DFT results

HfVO4 in Pmc21 by HSE03 -> net magnetic moment 0.17 μB/atom
K3TaNb2O9 in #65, -0.8% biaxial strain in the (001) plane by DFT-PBEsol -> lattice constant a 5.594 Å, lattice constant b 16.78 Å, lattice constant c 3.999 Å, density 5.555 g/cm³, mean distance to the nearest neighbour 2.144 Å, shortest distance from Nb to its first shell of neighbours 1.976 Å
gamma-titanium monohydride in #131, +2.4% biaxial strain in the (001) plane, other dimensions held by DFT-r2SCAN -> lowest optical phonon at the zone centre (negative if imaginary) 197.1 cm⁻¹
Hf2ZrNbO8 in #25, -0.75% uniaxial strain along [100] by DFT-PBE -> volume 11.2 Å³/atom
SnZnO2 in #99 by revTPSS -> hole mass (harmonic mean over directions) 0.843 m_e
Mg8S7Se in P3m1 by DFT-PBE -> density 2.197 g/cm³, mean distance to the nearest neighbour 2.471 Å, lattice constant a 4.056 Å, lattice constant c 26.40 Å, mean distance from the Mg site to its 4 nearest neighbours 2.482 Å
Hg2SSe in #186 by PET-MAD-S 1.6 (machine-learned potential) -> volume 27.9 Å³/atom
Pr3FeNi7Al in #194 by DFT-PBE -> formation energy -0.27 eV/atom
CeMgBiSb in P4/nmm by PET-OMat-S (machine-learned potential) -> elastic constant C44 27.30 GPa
WMoO6 in Pmm2, +0.75% uniaxial strain along [001] by DFT-PBEsol -> longest distance from W to its first shell of neighbours 1.899 Å, mean transverse strain -0.117 %
MgZnO2 in #156, -1.5% biaxial strain in the (0001) plane by DFT (LDA) (remark: without LO-TO splitting) -> highest zone-center phonon frequency 567 cm-1
YSc2In2N5 in #44, +1.6% biaxial strain in the (001) plane by DFT-HSE06 -> theoretical band gap 2.39 eV